MgCd2STe2 (Immm) / PBEsol / B0 61 GPa
Ba4GeP (P4/mmm), Cl substituting for P, 1 in 4 / PET-MAD-S 1.6 (machine-learned potential) / substitution energy E_sub -0.06 eV
Y2ZnAl (Fm-3m), (110) surface, 10.0 Å film / mBEEF / theoretical band-gap energy 0.00 eV
Nb4W2C5 (C2), Se substituting for C (site 4 of 5), 1 in 15 / HISS / electronic density of states near the Fermi level (within about 0.4 eV) 0.308 states/eV per atom
Fe7Pt3Ni2 (P2/m), Mo substituting for Fe (site 4 of 5), 1 in 14 / PBEsol / electronic density of states near the Fermi level (within about 0.4 eV) 0.960 states/eV per atom / near-EF spin polarization -32.69 % / net μ_spin per cell 37.23 μB / largest local spin magnetic moment μ_spin 2.765 μB
Ag6Zn6Sn (C2/m) / HSE12 / electronic density of states near the Fermi level (within about 0.4 eV) 0.207 states/eV per atom
Sn3Si2GeN8 (Cm) / PBEsol / electron effective mass m* 0.25 m_e
Cd6SSe2Te3 (Cm), neutral cadmium vacancy (V(Cd)) (site 6 of 6), 36-atom supercell, elemental reference states / r2SCAN+D4 (remark: doubtful: it includes the strain energy of another functional's geometry) / formation energy 3.23 eV
HfZrS4 (C2/c), neutral zirconium vacancy (V(Zr)), 36 atoms/cell / optPBE-vdW (remark: doubtful: the moment doesn't fit the electron count, so bands are partly filled on this k-mesh) / net μ_spin per cell 0.629 μB / largest local spin magnetic moment μ_spin 0.172 μB
In2AlF6 (C2/m) / r2SCAN / average volume per atom 13.8 A^3/atom
MnCr2TaO8, (010) film, about 10 Å thick (on the ordered crystal's own axes) / HSE06 (remark: not the ground state) / electronic density of states near the Fermi level (within about 0.2 eV) 0.064 states/eV per atom / near-EF spin polarization 100 % / largest local spin magnetic moment μ_spin 3.074 μB
Pt2SSe2Te (Cm) / r2SCAN+D3(BJ) / cell length a 12.30 angstrom / length of lattice vector b 3.761 angstrom / unit-cell edge length c 12.70 angstrom